Simulation summary

We ran MACE-MPA-0+D3(BJ) (machine-learned potential) on Al substituting for Si (site 2 of 2) in alpha-Si3N4 (space group P31c) (1 in 12) and found that its substitution energy is 0.8 eV. We ran optB88-vdW on P substituting for S in GeSSe (space group P3m1) (1 in 9) (remark: doubtful: it includes the strain energy of another functional's geometry) and found that its substitution energy is 1.6 eV. We ran r²SCAN on a vanadium-on-tantalum substitution (site 1 of 3) in Ta5Zr2C7 (space group P-1) (sublattice concentration 1/10) and found that its substitution energy is 0.9 eV. When the Bi_{Mo} defect (next to 6 Se) in MoSSe (space group P-6m2) (sublattice concentration 1/8) is calculated with vdW-DF-cx (remark: doubtful: it includes the strain energy of another functional's geometry), the substitution energy is 5.7 eV.